Calculated properties

| Formula | Space group | System | Theory | Remark | γ_surf [J m⁻²] |
|---|---|---|---|---|---|
| PtFe7(211) slab | Im-3m | - | r2SCAN | - | 2.50 |
| CaAu2 | Imma | (031) surface | r²SCAN+rVV10 | - | 1.07 |
| Zn2MgSe3(33-1) slab | Cc | - | r²SCAN+rVV10 | - | 0.57 |
| Hf3GaN2(10-10) slab | P63/mmc | - | r2SCAN | - | 1.71 |
| one-third collapsed orthorhombic Ni2SrP2(103) slab | - | non-spin-polarized | r2SCAN | - | 0.76 |
| Ta3SiN(131) slab | Cmcm | - | r2SCAN | - | 2.04 |
| AlZn2CuSe4(110) slab | I-4 | - | r2SCAN | may be polar | 0.54 |
| SnZnCuAgTe4(110) slab | I-4 | - | r²SCAN+rVV10 | - | 0.68 |
| InBiTe(001) slab | Pnma | - | r2SCAN | - | 0.27 |
| Zn2Sn2Sb3P | C2 | (110) surface | r²SCAN+rVV10 | may be polar | 0.72 |
| CrFeTeO6(110) slab | P42nm | - | r2SCAN | - | 1.09 |
| TbPd2Cu3 | P6/mmm | (10-10) surface | r2SCAN | - | 1.61 |
| AlV5C2(010) slab | Immm | - | r2SCAN | - | 2.69 |
| H3O2(001) slab | C2/c | - | r²SCAN+rVV10 | - | 0.47 |
| Ti3Mg2O8(10-12) slab | P63mc | - | r2SCAN | - | 1.21 |
| RhFe6Ge(001) slab | P4/mmm | - | r2SCAN | - | 1.91 |